Calculated properties

compound; case; theory; remark; computed mean energy of the lowest majority-spin impurity band in the gap (above the valence band edge) [eV]; computed bottom of the lowest majority-spin impurity band in the gap (above the valence band edge) [eV]; computed top of the lowest majority-spin impurity band in the gap (above the valence band edge) [eV]; filling of the lowest majority-spin impurity band in the gap [%]; share on Zn of the lowest majority-spin impurity band in the gap [%]; share on Zn's neighbors of the lowest majority-spin impurity band in the gap [%]
3C-SiC (F-43m) containing 3.0×10²¹ cm⁻³ of substitutional Zn_C (6.25% of the C sublattice); neutral dopants arranged periodically, fixed undoped r2SCAN cell, without spin-orbit interaction; TASK on r²SCAN geometries; "not checked against measurements; the valence band edge is ill-defined"; 1.01; 0.80; 1.69; 100; 30; 30